Calculated properties

the gas-phase addition Mo((CH3)3CN)2Cl2 + CH3OH → Mo((CH3)3CNH)((CH3)3CN)(CH3O)Cl2 was studied in ωB97X-D3(BJ), where its Hirshfeld (stockholder) charge of molybdenum in the product equals 0.78 e.